1. RbK5Si6B18 in P-3m1: r2SCAN D_calc 2.73 g/cc, decomposition energy (negative if stable) 30 meV per atom, cohesion energy 4.90 eV/atom
2. Mo₅S₁₆ in P1: r²SCAN+rVV10 D_calc 3.56 g/cc, decomposition energy (negative if stable) 37 meV per atom, cohesion energy 4.44 eV/atom
3. Sc2InN3 in P4/nmm: r2SCAN D_calc 4.43 g/cc, decomposition energy (negative if stable) 61 meV per atom, cohesion energy 5.56 eV/atom, Fermi-level density of states 0.10 per eV per atom
4. Mo5N4 in P21/c, no spin: r2SCAN D_calc 9.20 g/cc, cohesion energy 5.73 eV/atom, Fermi-level density of states 0.325 per eV per atom
5. A-type Ce₂O₃: r²SCAN+U D_calc 6.87 g/cc, decomposition energy (negative if stable) 24 meV per atom [expt.: density 6.86 g/cm³ (293 K)]
6. NbVF₆ in P2/c: r²SCAN+U D_calc 3.66 g/cc, Fermi-level density of states 0.148 per eV per atom
7. AlSnO₂ in P-3: r²SCAN+rVV10 D_calc 4.85 g/cc, decomposition energy (negative if stable) 93 meV per atom, cohesion energy 5.61 eV/atom
8. Cu₄VO₄ in P-1: r²SCAN+U D_calc 6.28 g/cc, decomposition energy (negative if stable) 65 meV per atom
9. LuMgTiH₇ in P2₁/c: r²SCAN+rVV10 D_calc 5.16 g/cc, decomposition energy (negative if stable) 52 meV per atom, cohesion energy 3.25 eV/atom, Fermi-level density of states 0.10 per eV per atom
10. Ti₃Mn₃FePd₉ in P-3m1: r2SCAN D_calc 9.30 g/cc, decomposition energy (negative if stable) 142 meV per atom, cohesion energy 4.51 eV/atom, Fermi-level density of states 0.41 per eV per atom
11. LaCu₂InO₅ in Pc: r2SCAN D_calc 6.35 g/cc, decomposition energy (negative if stable) 68 meV per atom, cohesion energy 4.98 eV/atom
12. CdZnSb₄ in F222, no spin: r²SCAN+rVV10 D_calc 6.30 g/cc, cohesion energy 2.38 eV/atom
13. Na2HfGeO5 in Pna21, no spin: r2SCAN D_calc 4.85 g/cc, cohesion energy 5.48 eV/atom
14. AcFe2Ge2 in I4/mmm: PBEsol D_calc 9.10 g/cc, decomposition energy (negative if stable) -6 meV per atom, Fermi-level density of states 0.64 per eV per atom
15. Tm2S3 in R-3c: r2SCAN D_calc 5.97 g/cc, decomposition energy (negative if stable) 13 meV per atom [expt.: Tm2S3 (new type): density 6.06 g/cm³ (phase obtained by shock compression)]
16. MnSc₂HfSe₆ in I4₁/amd: r²SCAN+rVV10 D_calc 5.29 g/cc, decomposition energy (negative if stable) 34 meV per atom, cohesion energy 5.08 eV/atom
17. Sc₅Ni₂Bi in I4/mcm, no spin: r2SCAN D_calc 5.60 g/cc, cohesion energy 4.44 eV/atom, Fermi-level density of states 1.153 per eV per atom
18. SrCe5Ni3 in R-3m: r2SCAN D_calc 7.30 g/cc, decomposition energy (negative if stable) 64 meV per atom, cohesion energy 4.15 eV/atom, Fermi-level density of states 0.82 per eV per atom
19. FeWN2 in P63/mmc: r2SCAN D_calc 11.36 g/cc, cohesion energy 5.88 eV/atom, Fermi-level density of states 0.223 per eV per atom
20. MnFeGa₂ in Pmmm: r2SCAN D_calc 7.72 g/cc, decomposition energy (negative if stable) 12 meV per atom, cohesion energy 3.56 eV/atom, Fermi-level density of states 0.28 per eV per atom
21. La₃ScAs₄ in R3m: r²SCAN+rVV10 D_calc 5.85 g/cc, decomposition energy (negative if stable) 52 meV per atom, cohesion energy 5.37 eV/atom, Fermi-level density of states 0.05 per eV per atom
22. Ru₄B in P6₃/mmc: r2SCAN D_calc 11.19 g/cc, decomposition energy (negative if stable) 236 meV per atom, cohesion energy 6.18 eV/atom, Fermi-level density of states 0.72 per eV per atom
23. YRhTiO₅ in P2₁/c: r2SCAN D_calc 6.04 g/cc, decomposition energy (negative if stable) 6 meV per atom, cohesion energy 6.34 eV/atom
24. Zn₃CoTaN₄ in Pm: r2SCAN D_calc 6.33 g/cc, decomposition energy (negative if stable) 78 meV per atom, cohesion energy 4.43 eV/atom, Fermi-level density of states 0.09 per eV per atom
25. Ba2OsC2 in Cmc21: r2SCAN D_calc 7.02 g/cc, decomposition energy (negative if stable) 62 meV per atom, cohesion energy 5.51 eV/atom, Fermi-level density of states 0.29 per eV per atom
26. HoMnPS in P6₃mc: r²SCAN+rVV10 D_calc 5.43 g/cc, decomposition energy (negative if stable) 69 meV per atom
27. V₁₂O₂₉ in P1: r2SCAN D_calc 3.74 g/cc, cohesion energy 5.86 eV/atom
28. LuNiO₂ in I4₁/amd: r²SCAN+U D_calc 8.90 g/cc, decomposition energy (negative if stable) 328 meV per atom
29. Bi3GaTe6 in P31m: r²SCAN+rVV10 D_calc 7.05 g/cc, decomposition energy (negative if stable) 42 meV per atom, cohesion energy 2.82 eV/atom
30. Mn3Rh4O11H in P-6m2: r2SCAN D_calc 6.52 g/cc, decomposition energy (negative if stable) 35 meV per atom, cohesion energy 4.79 eV/atom, Fermi-level density of states 0.09 per eV per atom
31. Ru₂VO₄F₂ in Pnnm: r²SCAN+U D_calc 5.94 g/cc, decomposition energy (negative if stable) 79 meV per atom, Fermi-level density of states 0.29 per eV per atom
32. CuCoO₂ delafossite: r²SCAN+U D_calc 6.51 g/cc